Calculated properties

Compound & Space group & Case & Functional & Theoretical band gap [eV] \\
\hline
Hf₃Ir₃GaGe₂(10-10) surface & P-62m & 11.3 Å thin film & DFT-HSE06 & 0.00 \\
Sr₂Pt₂Al₃ & C2/m & - & HISS & 0.00 \\
TaMn₂Si(110) surface & Fm-3m & 8.2 Å thin film & optB86b-vdW & 0.00 \\
CoCu(0001) surface & R-3m & 16.4 Å thin film & PBEsol+DMFT & 0.00 \\
Pb2O3 & - & (001) film, about 9 Å thick & HISS & 1.90 \\
Mg₅Zr₄ & I4/mmm & - & AM05 & 0.00 \\
SrMgAg & - & (100)-oriented slab, slab thickness of about 8 Å, indexed in the ordered cell, Ag atoms nearest the surface replaced with Pt & DFT-PBEsol & 0.00 \\
Cs3TcO4 & I-42m & - & DFT-HSE06 & 2.16 \\